First-principles data

We ran DFT-r2SCAN on hexagonal AlC<sub>2</sub>Nb<sub>4</sub> in P6<sub>3</sub>/mmc and found that its volume is 14.4 A^3/atom.
When hexagonal Al<sub>3</sub>CHf<sub>5</sub> in P6<sub>3</sub>/mcm is calculated with DFT-r2SCAN, the volume is 18.0 A^3/atom.